{"formula": "Zr2N2S", "sg": "P63/mmc", "xc": "GGA-PBE", "shear modulus G [GPa]": 71.2, "E [GPa]": 186}
{"formula": "CrNiB", "sg": "Pnma", "case": "no spin", "xc": "r2SCAN meta-GGA", "shear modulus G [GPa]": 145, "E [GPa]": 375}
{"formula": "FeSi-type RhSn", "xc": "GGA-PBE", "shear modulus G [GPa]": 55.2, "E [GPa]": 146}
{"formula": "Re₅Co₃H", "sg": "P3m1, No. 156", "xc": "r2SCAN meta-GGA", "shear modulus G [GPa]": 139, "E [GPa]": 362}
{"formula": "Ti₂Ru₄GeSi", "sg": "P4/mmm, No. 123", "xc": "r2SCAN meta-GGA", "shear modulus G [GPa]": 141, "E [GPa]": 357}
{"formula": "HfTiCN", "sg": "R3m", "xc": "r2SCAN meta-GGA", "shear modulus G [GPa]": 195.5, "E [GPa]": 470}
{"formula": "OsBeSi", "sg": "P4/nmm, No. 129", "xc": "r2SCAN meta-GGA", "shear modulus G [GPa]": 172, "E [GPa]": 415}
{"formula": "ZnNiF4", "sg": "Cmmm", "xc": "r2SCAN meta-GGA", "shear modulus G [GPa]": 40, "E [GPa]": 107}
{"formula": "GdIrPt", "sg": "Imma, No. 74", "xc": "r2SCAN meta-GGA", "shear modulus G [GPa]": 83, "E [GPa]": 219}
{"formula": "HfRh2B2", "sg": "Cc", "xc": "r2SCAN meta-GGA", "shear modulus G [GPa]": 131, "E [GPa]": 334}
{"formula": "CuCdBr₃", "sg": "Cc, No. 9", "xc": "r2SCAN+rVV10", "shear modulus G [GPa]": 7, "E [GPa]": 19}
{"formula": "FePt₂Cu", "sg": "P4/mmm, No. 123", "xc": "r2SCAN meta-GGA", "shear modulus G [GPa]": 88, "E [GPa]": 232}
{"formula": "ZrTiTaB₆", "sg": "P6mm, No. 183", "xc": "r2SCAN meta-GGA", "shear modulus G [GPa]": 238, "E [GPa]": 553}
{"formula": "TlAuThTe₃", "sg": "Cmcm, No. 63", "xc": "r2SCAN+rVV10", "shear modulus G [GPa]": 14, "E [GPa]": 36}
{"formula": "YZnAlSi₂", "sg": "P3m1, No. 156", "xc": "r2SCAN meta-GGA", "shear modulus G [GPa]": 47, "E [GPa]": 119}
{"formula": "scheelite-type KLaMo₂O₈", "sg": "I4̄, No. 82", "xc": "r2SCAN meta-GGA", "shear modulus G [GPa]": 33, "E [GPa]": 86}